First-principles data

W2SnReS8 (P3m1, trigonal) was studied in rVV10, where its density equals 6.514 g/cc, its mean NN distance equals 2.482 Å, its lattice parameter along the a axis equals 3.346 Å, its cell parameter along the c axis equals 24.43 Å and its mean Sn-site bond distance (CN = 6) equals 2.562 Å.

Al2InGaO6 (R3) (on the lattice of Sc2InGaO6) was studied in PBEsol (remark: doubtful), where its hole effective mass m_h* harmonically averaged over directions equals 4.308 m₀.

ZrSi (Pm-3m) was studied in revPBE, where its DOS within ~0.4 eV of E_F equals 1.277 states/eV per atom and its energy per atom referenced to the Cmmm structure equals 218.8 meV/atom.

LuVS4 (I41/amd) (-2% uniaxial strain along [110]) was studied in rSCAN, where its theoretical band gap equals 0.8 eV.